Simulation summary

TaMn2Fe2Cd (space group C2) by GGA-PBEsol => volume 12.8 Å³/atom
Au3CoCu2Sn6 (space group C2/m) by GGA-PBEsol => volume 19.9 Å³/atom
AlCo3GaIn2 (space group C2/m) by r²SCAN => volume 14.9 Å³/atom
ClF7H4Na4 (space group Cm) by GGA-PBEsol => volume 12.2 Å³/atom
C2Hf (space group Cmmm) by MACE-MPA-0 (machine-learned potential) => volume 10.8 Å³/atom
C6MoTi5 (space group C2/m) by GGA-PBEsol => volume 9.9 Å³/atom
Cd2P4SiSn (space group Ama2) by SG4 => volume 22.9 Å³/atom
CuO4Zn3 (space group Pm-3m) by SevenNet-l3i5 (machine-learned potential) => volume 10.0 Å³/atom
Co2GeZn (space group P4/mmm) by r²SCAN => volume 11.5 Å³/atom
Si6TaTi2 (space group C222) by r²SCAN => volume 14.1 Å³/atom
CuAlSeS (space group Cc) by MS0 => volume 19.9 Å³/atom
Al2Ga3InP6 (space group C2) by r²SCAN => volume 21.2 Å³/atom
AsCoSc2 (space group Amm2) by GGA-PBEsol => volume 16.8 Å³/atom
NiPt3Si4 (space group Pm) by PET-OMat-S (machine-learned potential) => volume 14.5 Å³/atom
MgCdZnSe3 (space group P63mc) by r²SCAN => volume 25.9 Å³/atom
O4SbV (space group I41/a) by DFT-LDA => volume 11.5 Å³/atom
Al3Au3La (space group Pmmn) by r²SCAN => volume 19.5 Å³/atom
GeHf2Nb3Si2V (space group Amm2) by SevenNet-l3i5 (machine-learned potential) => volume 17.2 Å³/atom
Ge2Sc2Se5 (space group Cm) by PET-OMat-S (machine-learned potential) => volume 24.2 Å³/atom
Zr3TiNi8 (space group Immm) by PET-OMat-S (machine-learned potential) => volume 14.0 Å³/atom
Pd2W (space group Immm) by EAM (force field) => volume 16.1 Å³/atom
BiRu8SbY6 (space group P2/m) by r²SCAN => volume 18.8 Å³/atom
Cu2HgSeSiTe3 (space group Cm) by PET-OMat-S (machine-learned potential) => volume 27.3 Å³/atom
Bi4Hf3Ti (space group Pmmn) by r2SCAN+D3(BJ) => volume 26.0 Å³/atom